DFT results

r²SCAN+rVV10 gives the (110) surface of RuCoAl2 (space group P4/mmm) (10.3 Å film) a work function Φ of 4.9 eV.
PBE predicts that a (010)-oriented surface of TiPdSi₂ (space group P2₁/m) (d_slab = 7.1 Å) has a work function Φ of 4.5 eV.
LDA gives a sheet of Bi2Sb4Te9 an E_vac − E_CBM of 4.7 eV.
HSEsol gives a (100)-oriented surface of ordered Cd₀.₅Hg₀.₅Te (space group Pmn2₁) (d_slab = 6.9 Å) a computed min. direct gap of 2.110 eV.
MACE-MPA-0 (machine-learned potential) gives a (110)-oriented surface of MnFePtCo (space group P4mm) (d_slab = 4.1 Å) a γ_surf of 1.9 J m⁻².
HSE03 predicts that a (100)-oriented surface of La₂Si₃N₄O₃ (space group P4̄2₁m) (d_slab = 7.8 Å) has an E_vac − E_CBM of 1.9 eV.
PBEsol predicts that HfZrGe₂O₈ (space group I4̄m2) has an enthalpy of formation of -2.7 eV atom⁻¹.
vdW-DF2 gives a (110)-oriented surface of chalcopyrite In₀.₅Ga₀.₅P (d_slab = 4.0 Å) (remark: doubtful: it includes the strain energy of another functional's geometry) a γ_surf of 0.5 J m⁻².
PBEsol predicts that nickel at the iron position in BaFe₂S₄ (space group P6₃) (1/8 substitution) has a cell spin magnetic moment of 2.002 μ_B and a max. atomic spin moment m_s of 2.648 μ_B.
PBE predicts that YScInN₃ (space group Cmmm) has a unit cell dimension a of 4.747 Å, a cell length b of 14.01 Å and a length of lattice vector c of 4.771 Å.
LDA gives a (100)-oriented surface of SrPd₂P₂ (space group I4/mmm) (d_slab = 8.4 Å) (remark: doubtful) an electronic density of states near the Fermi level (within about 0.2 eV) of 0.420 states/eV per atom.
PBEsol predicts that TiSiO₄ (space group P2) has a cell volume per atom of 16 A^3/atom.
SevenNet-l3i5 (machine-learned potential) gives a (001)-oriented surface of α-cristobalite SiO₂ (d_slab = 6.9 Å) a γ_surf of 1.9 J m⁻². As measured, SiO2 (amorphous) has a mean surface energy of 0.259 J/m² (296 K, surface in air, HF solution calorimetry).
PBEsol predicts that a neutral aluminum-on-titanium antisite (site 2 of 3) in Ti₄Nb₃Al₉ (space group P4/mmm) (32-atom supercell, elemental reference states) has a defect formation enthalpy ΔH_f of 0.1 eV.
PBE predicts that F substituting for O (site 3 of 3) in TiSi2O6 (space group C2) (1 in 24) has an energy of substitution of 1.4 eV.
HSE06 predicts that cadmium at the gallium position in ordered In₀.₅Ga₀.₅Se (space group P3̄m1) (-1.2% (0001) epitaxial strain, dopant fraction 1/8) (remark: doubtful) has a computed widest band gap in the vicinity of the Fermi level of 1.194 eV, a cell spin magnetic moment of 0.500 μ_B and a max. atomic spin moment m_s of 0.069 μ_B.
MACE-MPA-0 (machine-learned potential) gives YInGa₄Al₂N₈ (space group Cm) a cell volume per atom of 13 A^3/atom.
PBE predicts that a (010)-oriented surface of orthorhombic Cu₂GeSe₃ (space group Imm2) (d_slab = 5.9 Å) (remark: doubtful) has an electronic density of states near the Fermi level (within about 0.2 eV) of 0.244 states/eV per atom.
PET-MAD-S 1.6 (machine-learned potential) predicts that Ag₉GaSn₂ (space group P3̄m1) has a bulk elastic modulus of 72 GPa.
PBE predicts that a (112̄0)-oriented surface of niccolite (NiAs) (d_slab = 3.6 Å) has an electronic density of states near the Fermi level (within about 0.4 eV) of 0.546 states/eV per atom.
PBE+D3(BJ) predicts that BiSb₃Te₆ (space group Cm) has a unit cell dimension a of 15.32 Å, a cell length b of 4.261 Å, a length of lattice vector c of 9.610 Å, a volumetric mass density of 7.111 g cm⁻³, a nearest-neighbor distance averaged over all atoms of 2.923 Å and a β (conventional cell) of 94.29 deg.
r2SCAN predicts that a (112̄0)-oriented surface of A7 Sb (d_slab = 8.7 Å) has a γ_surf of 0.4 J m⁻².
r2SCAN gives a neutral Cu vacancy (next to 8 Al) in IrCu5Al6 (space group Pmmm) (24-atom cell) an average outward displacement of the defect's nearest neighbors of -0.081 Å and a max. displacement of host atoms of 0.084 Å.
PBEsol predicts that SnGe₃Si₂N₈ (space group Pm) has a unit cell dimension a of 7.868 Å, a cell length b of 3.076 Å and a length of lattice vector c of 7.986 Å.